First-principles data

Crystal, Space group, Method, Surface energy [J/m²]
alpha-lead dioxide(010) surface, "Pbcn, #60", r2SCAN+rVV10, 1.26
AlRe2(001) surface, "I4/mmm, #139", PBEsol, 2.98